Q: What does r2SCAN give for ScTi2Pt9 in P4/mmm (remark: metallic, and in good metals electrons carry most of the heat)?
A: The Pugh's ratio B/G is 2.18, the v_l is 4.79 km/s, the v_t is 2.56 km/s, the mean sound velocity v_m is 2.85 km/s, the Debye characteristic temperature is 342 K and the glass limit of κ_lat is 0.89 W/mK.

Task: estimate the r2SCAN result for cubic Ca₃ZnN in Pm3̄m.
Answer: Pugh's ratio B/G 1.20, v_l 6.14 km/s, v_t 3.85 km/s, mean sound velocity v_m 4.24 km/s, Debye characteristic temperature 444 K and glass limit of κ_lat 0.95 W/mK

In the lab, AlPO4 (α-quartz type, P3121) shows a longitudinal speed of sound of 5.29 km/s (298 K, Hill average from single-crystal constants, ultrasonic pulse), a transverse speed of sound of 3.55 km/s (298 K, Hill average from single-crystal constants, ultrasonic pulse) and a Debye temperature of 492.5 K (298 K, from elastic constants, ultrasonic pulse).
Q: What does r2SCAN give for monoclinic AlPO₄ (aluminium orthophosphate) in P2₁?
A: The Pugh's ratio B/G is 0.85, the v_l is 4.45 km/s, the v_t is 3.01 km/s, the mean sound velocity v_m is 3.29 km/s, the Debye characteristic temperature is 394 K and the glass limit of κ_lat is 0.94 W/mK.

Q: What does r2SCAN give for monoclinic Co₂Ge₃ in C2/c (remark: metallic, and in good metals electrons carry most of the heat)?
A: The Pugh's ratio B/G is 1.97, the v_l is 5.38 km/s, the v_t is 2.96 km/s, the mean sound velocity v_m is 3.30 km/s, the Debye characteristic temperature is 401 K and the glass limit of κ_lat is 1.1 W/mK.

Q: What does r2SCAN give for cubic V₆GaAs in Pm3̄ (remark: metallic, and in good metals electrons carry most of the heat)?
A: The Pugh's ratio B/G is 2.80, the v_l is 6.36 km/s, the v_t is 3.13 km/s, the mean sound velocity v_m is 3.51 km/s, the Debye characteristic temperature is 442 K and the glass limit of κ_lat is 1.3 W/mK.

Q: What does r2SCAN+rVV10 give for C24H28Co2 in P-1?
A: The Pugh's ratio B/G is 1.69, the v_l is 3.55 km/s, the v_t is 2.04 km/s, the mean sound velocity v_m is 2.27 km/s, the Debye characteristic temperature is 329 K and the glass limit of κ_lat is 1.0 W/mK.

Task: estimate the r2SCAN result for rhombohedral Hf₂Ir₃Si in R3̄m (remark: metallic, and in good metals electrons carry most of the heat).
Answer: Pugh's ratio B/G 2.14, v_l 4.95 km/s, v_t 2.66 km/s, mean sound velocity v_m 2.97 km/s, Debye characteristic temperature 351 K and glass limit of κ_lat 0.90 W/mK

Task: estimate the r2SCAN result for tetragonal Ti₂MnRh₂CuAl₂ in P4̄m2 (remark: metallic, and in good metals electrons carry most of the heat).
Answer: Pugh's ratio B/G 1.91, v_l 6.70 km/s, v_t 3.72 km/s, mean sound velocity v_m 4.14 km/s, Debye characteristic temperature 519 K and glass limit of κ_lat 1.4 W/mK

Task: estimate the r2SCAN+rVV10 result for orthorhombic DySBr in Pmmn.
Answer: Pugh's ratio B/G 1.48, v_l 3.10 km/s, v_t 1.85 km/s, mean sound velocity v_m 2.04 km/s, Debye characteristic temperature 198 K and glass limit of κ_lat 0.40 W/mK

Q: What does r2SCAN give for monoclinic Ga₃Al₇ in C2/m (remark: metallic, and in good metals electrons carry most of the heat)?
A: The Pugh's ratio B/G is 3.81, the v_l is 5.20 km/s, the v_t is 2.29 km/s, the mean sound velocity v_m is 2.59 km/s, the Debye characteristic temperature is 304 K and the glass limit of κ_lat is 0.85 W/mK.

Task: estimate the r2SCAN+rVV10 result for Cu2ZnGaTe4 in I-42m (remark: metallic, and in good metals electrons carry most of the heat).
Answer: Pugh's ratio B/G 2.92, v_l 3.73 km/s, v_t 1.81 km/s, mean sound velocity v_m 2.03 km/s, Debye characteristic temperature 203 K and glass limit of κ_lat 0.46 W/mK

Task: estimate the r2SCAN result for monoclinic YBiO₃ in C2/c.
Answer: Pugh's ratio B/G 1.76, v_l 4.15 km/s, v_t 2.36 km/s, mean sound velocity v_m 2.62 km/s, Debye characteristic temperature 308 K and glass limit of κ_lat 0.77 W/mK

Q: What does r2SCAN give for triclinic Gd₄Zr₃O₁₂ in P1?
A: The Pugh's ratio B/G is 2.26, the v_l is 6.17 km/s, the v_t is 3.25 km/s, the mean sound velocity v_m is 3.64 km/s, the Debye characteristic temperature is 455 K and the glass limit of κ_lat is 1.2 W/mK.

Task: estimate the r2SCAN result for orthorhombic Tb₆Co₂Ga in Immm (remark: metallic, and in good metals electrons carry most of the heat).
Answer: Pugh's ratio B/G 1.96, v_l 3.27 km/s, v_t 1.80 km/s, mean sound velocity v_m 2.01 km/s, Debye characteristic temperature 206 K and glass limit of κ_lat 0.46 W/mK

Task: estimate the r2SCAN result for trigonal Ca₂Zn₆In in P3̄m1 (remark: metallic, and in good metals electrons carry most of the heat).
Answer: Pugh's ratio B/G 4.30, v_l 3.70 km/s, v_t 1.56 km/s, mean sound velocity v_m 1.76 km/s, Debye characteristic temperature 195 K and glass limit of κ_lat 0.53 W/mK

Q: What does r2SCAN+rVV10 give for Ba3V2Se8 in R-3m?
A: The Pugh's ratio B/G is 2.57, the v_l is 3.44 km/s, the v_t is 1.74 km/s, the mean sound velocity v_m is 1.95 km/s, the Debye characteristic temperature is 189 K and the glass limit of κ_lat is 0.41 W/mK.

Task: estimate the r2SCAN result for rhombohedral Y₄ZnInAl₂ in R3̄m (remark: metallic, and in good metals electrons carry most of the heat).
Answer: Pugh's ratio B/G 1.71, v_l 4.76 km/s, v_t 2.73 km/s, mean sound velocity v_m 3.03 km/s, Debye characteristic temperature 313 K and glass limit of κ_lat 0.68 W/mK

Q: What does r2SCAN give for tetragonal Sc₂Pd₂Sn in P4/mbm (remark: metallic, and in good metals electrons carry most of the heat)?
A: The Pugh's ratio B/G is 3.11, the v_l is 4.66 km/s, the v_t is 2.21 km/s, the mean sound velocity v_m is 2.49 km/s, the Debye characteristic temperature is 278 K and the glass limit of κ_lat is 0.71 W/mK.

Task: estimate the r2SCAN result for cubic Mg₄P₆N₁₂Se in I4̄3m.
Answer: Pugh's ratio B/G 1.99, v_l 9.15 km/s, v_t 5.02 km/s, mean sound velocity v_m 5.60 km/s, Debye characteristic temperature 716 K and glass limit of κ_lat 2.0 W/mK

Task: estimate the r2SCAN result for orthorhombic YPd₂Ga₅ in Immm (remark: metallic, and in good metals electrons carry most of the heat).
Answer: Pugh's ratio B/G 3.29, v_l 4.40 km/s, v_t 2.05 km/s, mean sound velocity v_m 2.31 km/s, Debye characteristic temperature 264 K and glass limit of κ_lat 0.70 W/mK

Q: What does r2SCAN give for ZrSnO4 in Cmmm?
A: The Pugh's ratio B/G is 2.13, the v_l is 7.49 km/s, the v_t is 4.02 km/s, the mean sound velocity v_m is 4.49 km/s, the Debye characteristic temperature is 576 K and the glass limit of κ_lat is 1.6 W/mK.

Task: estimate the r2SCAN+U result for monoclinic BaCaVO(PO₄)₂ in P2₁/c.
Answer: Pugh's ratio B/G 2.18, v_l 5.94 km/s, v_t 3.17 km/s, mean sound velocity v_m 3.54 km/s, Debye characteristic temperature 447 K and glass limit of κ_lat 1.2 W/mK

Task: estimate the r2SCAN result for orthorhombic BaEr₂S₄ in Pnma.
Answer: Pugh's ratio B/G 1.82, v_l 4.54 km/s, v_t 2.56 km/s, mean sound velocity v_m 2.85 km/s, Debye characteristic temperature 289 K and glass limit of κ_lat 0.63 W/mK

Task: estimate the r2SCAN result for tetragonal La₂Ni₃RuSb₄ in P4̄m2 (remark: metallic, and in good metals electrons carry most of the heat).
Answer: Pugh's ratio B/G 2.49, v_l 4.45 km/s, v_t 2.27 km/s, mean sound velocity v_m 2.55 km/s, Debye characteristic temperature 277 K and glass limit of κ_lat 0.66 W/mK